Task: estimate the RPA@PBEsol//r²SCAN+rVV10 result for adsorbed AlCl3 on the hydroxylated (-111) surface of monoclinic HfO2, with 2.3 terminal and 2.3 bridging OH groups per nm² (adsorbed without dissociation, 0.76/nm²) (remark: not checked against measurements; counts from the monomer, though the vapour can be largely dimers).
Answer: E_slab+ads − E_slab − E_ads,free -3.14 eV

Task: estimate the RPBE-D3//r²SCAN+rVV10 result for ZrCl4 adsorbed on bare α-Al2O3(0001) (coverage 0.73 per nm², intact) (remark: not checked against measurements).
Answer: E_slab+ads − E_slab − E_ads,free -3.77 eV

Q: What does ωB97M-V//r²SCAN+rVV10 give for AlCl3 on an a-SiO2 slab with surface densities of 2.1 trimethylsiloxy and 2.1 OH per nm² (adsorbed without dissociation, 0.69/nm²) (remark: not checked against measurements; distant slab atoms move, so it may depend on the cell's size; one small patch, and a learned potential made the glass; counts from the monomer, though the vapour can be largely dimers; the surface is metastable, as it has a lower form)?
A: The E_slab+ads − E_slab − E_ads,free is -1.81 eV.

Q: What does r²SCAN+rVV10 give for Ta(NtBu)(NEt2)3 adsorbed on Si(100)-(2×1), with one Cl on each dimer atom (adsorbed without dissociation, 0.42/nm²) (remark: not checked against measurements; the gap nearly closes, so it's sensitive to the cell and method)?
A: The E_slab+ads − E_slab − E_ads,free is -0.73 eV.